{"formula": "ordered CdS0.6Se0.4(010) surface", "sg": "Cm", "case": "6.3 Å thin film", "xc": "HSE06@PBE", "computed band gap [eV]": 2.47}